zinc-blende GaP (F-43m), Cl on P's site, charge +2, no free-carrier scattering, 1e20 defects/cm³ by HSE06 (partly with r2SCAN force constants) + T-matrix and Boltzmann transport (remark: the same calculation in r2SCAN missed its lab check on dopants that give free carriers; the defect's scattering is probably a little low) -> lattice thermal conductivity at 300 K (with only the defect's force-constant change) 36.8 W/(m K)
gas-phase dissociation AlH3(NEtMe2) → AlH3 + NEtMe2 by r2SCAN-D4//ωB97X-D3(BJ) (remark: not checked against measurements) -> bond dissociation energy at 0 K 1.37 eV
beta-Si3N4 (0001) with 6.0 OH and 6.0 NH groups per nm², reaction O-H* + Hf(MeCp)2Me(OMe) → O-Hf(MeCp)2(OMe)* + CH4 (Hf(MeCp)2Me(OMe) = methoxo(methyl)bis(methylcyclopentadienyl)hafnium), 10 Pa gas pressure, 1.50 nm² cell by transition-state theory on r2SCAN+rVV10 (remark: this method missed its lab check on sticking probabilities; a lower path may exist; the slab has a lower form; with estimated vibrations) -> log10 of the net rate per site in s⁻¹, ignoring competing reactions (150 °C) 0.9, log10 of the net rate per site in s⁻¹, ignoring competing reactions (250 °C) 0.4, log10 of the net rate per site in s⁻¹, ignoring competing reactions (350 °C) 0.1, log10 of the net rate per site in s⁻¹, ignoring competing reactions (450 °C) -0.1
gas-phase dissociation AlH2(NHMe) → AlH(NHMe) + H by PBE0-D3(BJ)//ωB97X-D3(BJ) (remark: not checked against measurements) -> bond dissociation energy at 0 K 3.43 eV
2×1 reconstruction of the clean Si(001) surface, reaction C2H4(g) → C2H4* (addition to dangling bonds; one C atom bonds to each site) at the two atoms of one dimer (bare Si and bare Si), surface supercell of 2.36 nm² by r2SCAN+rVV10 -> C-Si distance at the transition state (a bond that the reaction forms, shorter of two) 2.07 Å, C-Si distance at the transition state (a bond that the reaction forms, longer of two) 2.86 Å, lower bound on the transition state's imaginary frequency 142 cm-1
a bilayer of α-In2Se3 (fourfold side down) on α-In2Se3 (fourfold side up) in AcBbA BcCaB stacking, at -4% biaxial strain, sites lettered from the bottom, anions in capitals by HSE06 on r2SCAN+rVV10 geometries (remark: not checked against measurements; a layer's own planes slip at some shifts, so it may keep its form only by symmetry) -> valence band maximum relative to the vacuum above (at 0.12 of the way from Γ to M) -6.631 eV, share of the valence band maximum on layer 1 from the bottom 0.00 %, share of the valence band maximum on layer 2 from the bottom 100 %, conduction band minimum relative to the vacuum above (at Γ) -5.351 eV, share of the conduction band minimum on layer 1 from the bottom 50 %, share of the conduction band minimum on layer 2 from the bottom 50 %
ZrCp(NMe2)3 adsorbed on hydroxylated α-Al2O3(0001), with 15.3 bridging OH per nm², coverage 0.73 per nm², intact by r2SCAN+rVV10 -> net Bader charge on the adsorbate 0.03 e, vacuum level shift on adsorption 0.23 eV
free-standing (100) slab of monoclinic (P21/c) Hf0.5Zr0.5O2 with 6 cation layers, alternating Hf and Zr planes, 2 O adsorbed as peroxide on each surface per 27 Å² cell by one-shot HSE06 on r2SCAN+rVV10 orbitals and geometries (remark: this method missed its lab check; the k-mesh can miss a band edge) -> ionisation energy (from the bulk band edge, mean of both faces) 9.95 eV
gallium nitride (P63mc), ordered substitutional alloy with Sc occupying 1/4 of the Ga sites, wurtzite-type, uncharged Ga3ScN4 cell in space group P3m1 with full (0001) monolayers of Sc, [0001] tensile loading with all other stresses relaxed to zero by r²SCAN (remark: not checked against measurements; earlier instabilities weren't tested) -> ideal tensile strength (first peak of the true stress) 30.5 GPa, engineering tensile strain at the peak stress 15 %, change in the ideal tensile strength from the pure host's -11.8 %
otherwise clean silicon (001) surface with 2×1 periodicity and a single phosphorus atom immediately below the reaction site, reaction H* + H* → H2(g) (recombinative desorption) at neighbouring atoms of two dimers in one row (Si-H and Si-H), surface supercell of 2.36 nm² by HSE06-D3(BJ)//r2SCAN+rVV10 (remark: not checked against measurements; a bare dimer is flat rather than buckled in some state; its electronic state is in doubt) -> reaction energy (to the separated products) 2.06 eV, reaction energy (to the adsorbed products, before desorption) 2.24 eV
formation of [Ga(C3H5O3)(H2O)4]²⁺ and 2 H2O from [Ga(H2O)6]³⁺ and C3H5O3⁻ in aqueous solution, ligand, in any protonation state: L-lactate by ωB97M-V/SMD//B3LYP-D4 with no outer waters (remark: this method missed its lab check; the method's mean absolute error on like measurements is 8.1 log units) -> log10 of the binding constant at 25 °C 12.9, standard Gibbs energy of reaction at 25 °C -73.6 kJ/mol
P21/c HfO2 co-doped with 3.12% Y and 3.12% Sc on the cation sublattice, charge-compensated by vacancies on 1.56% of O sites, cell and ions relaxed to zero stress, single Hf30YScO63 SQS cell by LDA (remark: not checked against measurements) -> energy relative to the polar Pca21 phase -44.8 meV per formula unit
Σ9 [1-10] (771)/(-5-57) ATGB in fcc Al by RPBE (remark: not checked against measurements) -> work of separation 1.26 J/m²
parallel-plate capacitor of wurtzite-type AlN(0001) with both V(110) plates grounded, 8 cation layers thick, bcc V strained to match the film, abrupt interfaces, single domain by r2SCAN+rVV10 (remark: the same calculation in HSE06 missed its lab check) -> electron barrier (interface that the polarization points away from) 1.77 eV, electron barrier (interface that the polarization points toward) 2.90 eV, hole barrier (interface that the polarization points away from) 3.19 eV, hole barrier (interface that the polarization points toward) 2.05 eV
single N-for-Ir substitution 0.6 Å under the terminating Si plane of IrSi(011), cell edges b₀ < a₀ < c₀, N sits off the site in the optimized structure by rev-vdW-DF2 -> height of N above the clean surface's top atoms -1.09 Å, displacement of N from the lattice site 1.10 Å, distance from N to the nearest Si 1.80 Å, distance from N to the nearest Ir 2.24 Å, Bader charge of N -1.98 e, largest displacement of a host atom 0.49 Å
gas-phase reaction HfCpCl3 + cyclo[NHSiH2NHSiH2] → Hf(NHSiH2NHSiH2Cl)CpCl2, second reactant: a molecular model of a silazane ring of two Si; surface modeled: silicon nitride by ωB97X-D3(BJ) (remark: the new group bends back onto the metal, which a surface may not allow) -> Hf-Cl distance (broken bond, in the product) 5.45 Å, Hf-Cl Mayer bond order (broken bond, in the product) 0.00, Hf-N distance (new bond in the product) 2.07 Å, Hf-N Mayer bond order (new bond in the product) 1.01, Si-Cl distance (new bond in the product) 2.07 Å, Si-Cl Mayer bond order (new bond in the product) 1.11
Ta(110) with Pt in a quarter of its top layer by RPBE (remark: the added element's arrangement is assumed) -> work function 4.29 eV
bare Cu(111), Cl atom (bonded to 3 Cu of the surface; one of 2 alike) of reacted SOCl2 (split into OS (on Cu) and 2 × Cl (on Cu)), coverage 1.14 per nm² by PBEsol ΔSCF on r2SCAN+rVV10 geometries (remark: other products may be lower) -> core-level Cl 2p3/2 binding energy (from the Fermi level, calibrated to one measured line) 198.35 eV
the gas-phase dissociative ionization e⁻ + S(OH)(OEt) → S(OEt)⁺ + OH + 2 e⁻ by B2GP-PLYP-D3(BJ)//ωB97X-D3(BJ) (remark: not checked against measurements) -> thermochemical threshold energy at 0 K 11.58 eV
wurtzite Al0.67Sc0.33N co-doped with Si on 2.08% of cation sites and C on 2.08% of anion sites, zero stress, single Al31Sc16SiCN47 SQS, monodomain state by r²SCAN (remark: the same calculation in r2SCAN+rVV10 missed its lab check) -> piezoelectric constant d33 20.5 pm/V, piezoelectric constant d31 -7.4 pm/V, piezoelectric constant d15 -2.2 pm/V, piezoelectric constant d33,f of a clamped film (along c) 11.43 pm/V
gas-phase ion-pair formation e⁻ + Rh(CO)(CNMe) → Rh(CO)⁺ + CNMe⁻ (as loosely held pieces) + e⁻, CNMe: methyl isocyanide by PBE0-D3(BJ)//ωB97X-D3(BJ) (remark: not checked against measurements) -> thermochemical threshold energy at 0 K 9.98 eV
monoclinic gallium oxide, Mo incorporated on the Ga sublattice, ground-state structure at each charge state q by HSE (remark: the supercell may bias an open shell's anisotropy; its two charges lie on unlike sites or axes; not checked against measurements) -> transition level above the valence band top at a hydrostatic volume change of -1.5% (+3/+2) 1.296 eV, transition level above the valence band top at a hydrostatic volume change of +1.5% (+3/+2) 1.436 eV, transition level above the valence band top at -2% biaxial strain in the (001) plane (+3/+2) 1.224 eV, transition level above the valence band top at +2% biaxial strain in the (001) plane (+3/+2) 1.448 eV, transition level above the valence band top at -1% strain under uniaxial stress along [100] (+3/+2) 1.346 eV, transition level above the valence band top at +1% strain under uniaxial stress along [100] (+3/+2) 1.403 eV
amorphous InGaZnO4 of low density (4.75 g/cm³), Zn atom (bonded to 4 O; 3.67 Å from the defect) at an O vacancy (charge +2; the missing O was bonded to 1 In and 1 Ga; nearest metals In at 2.4 Å, Ga at 2.5 Å, In at 3.0 Å, Ga at 3.3 Å and Zn at 3.3 Å) by LAK on r2SCAN geometries (remark: such values missed their lab check; a learned potential made the glass; includes a lasting rearrangement of the glass) -> quadrupole coupling C_Q of ⁶⁷Zn 19.3 MHz
charge-compensated Gd-doped tetragonal Hf0.5Zr0.5O2 (P42/nmc) with Gd on 12.5% of cation sites and vacancies on 3.12% of O sites, cell and ions relaxed to zero stress, single Hf14Zr14Gd4O62 SQS cell by r²SCAN (remark: the same calculation in r2SCAN+rVV10 missed its lab check; the tetragonal cell is distorted, and is tetragonal only on average; nearer to cubic than to tetragonal) -> energy relative to the polar Pca21 phase -18.5 meV per formula unit
gas-phase dissociative ionization e⁻ + GeHEt → GeEt⁺ + H + 2 e⁻ by ωB97M-V//ωB97X-D3(BJ) (remark: not checked against measurements) -> thermochemical threshold energy at 0 K 9.64 eV
the gas-phase dissociation SiMeBr2 → SiBr2 + CH3 by CCSD(T)//ωB97X-D3(BJ) (remark: not checked against measurements) -> bond dissociation energy at 0 K 2.02 eV
Cl substituting for Ni at the Σ5 (310)[001] symmetric tilt grain boundary in CsCl-type NiAl, one solute atom per 0.78 nm² by RPBE (remark: not checked against measurements) -> Rice-Wang change in the work of separation per solute atom (negative if embrittling) (solute at its most stable site on either fracture surface) -3.85 eV
m-zirconia, Fe incorporated on the Zr sublattice, charge +1, spin 5/2, about C1 symmetry, nucleus: O with 1 Fe at 2.22 Å and 2 Zr at 2.25 to 2.28 Å, 2.22 Å from the atom with the most spin by HSE -> isotropic ¹⁷O hyperfine coupling a -18.3 MHz, axial ¹⁷O hyperfine coupling b (A∥ = a + 2b) -24.5 MHz, quadrupole coupling eQVzz/h of ¹⁷O -14.7 MHz, field-gradient asymmetry η 0.20, net spin on the atom (in its Voronoi cell) 0.959 electrons, net s spin on the atom (in its PAW sphere) 0.018 electrons
IrNaO3 (Cmcm), geometry optimized at the r²SCAN level, axis convention a < c < b by GGA-PBEsol -> product ρλ of resistivity and mean free path (constant mean free path, along a) 8.52 ×10⁻¹⁶ Ω m², product ρλ of resistivity and mean free path (constant mean free path, along b) 654 ×10⁻¹⁶ Ω m², product ρλ of resistivity and mean free path (constant mean free path, along c) 14.6 ×10⁻¹⁶ Ω m², product ρλ of resistivity and mean free path (constant mean free path, from the conductivity's mean over directions) 16.0 ×10⁻¹⁶ Ω m²
dissociative electron ionisation of isolated MoH(CO)5 (products: MoH(CO)4, CO⁺, 2 e⁻) by PBE0-D3(BJ)//ωB97X-D3(BJ) (remark: not checked against measurements) -> thermochemical threshold energy at 0 K 15.52 eV
rocksalt magnesium oxide, Sr incorporated on the Mg sublattice, with 1 × 10²⁰ cm⁻³ of charge-neutral defects by HSE06 (partly with r2SCAN force constants) + T-matrix and Boltzmann transport (remark: the same calculation in r2SCAN missed its lab check) -> mean phonon-defect scattering rate (2 THz) 0.85 ns⁻¹, mean phonon-defect scattering rate (3 THz) 5.6 ns⁻¹, mean phonon-defect scattering rate (4 THz) 43 ns⁻¹, mean phonon-defect scattering rate (6 THz) 140 ns⁻¹, mean phonon-defect scattering rate (8 THz) 97 ns⁻¹, mean phonon-defect scattering rate (12 THz) 190 ns⁻¹
rutile TiO2 with 2 Al for Ti and 1 O vacancy in 16 formula units, lowest arrangement found, (110) film clamped to the lattice of IrO2, space group Cm, the ideal rutile cell's axes a ≤ b, single domain at 0 K and fixed strain by LDA (remark: the same calculation in r2SCAN+rVV10 missed its lab check; the rutile cell can't hold a distortion that may lower it; for one orientation of the dopants; the cell is polar, so this may be a frozen ferroelectric's response; undoped rutile TiO2 comes out much too soft) -> lowest principal static permittivity 46.7, middle principal static permittivity 73.0, highest principal static permittivity 85.6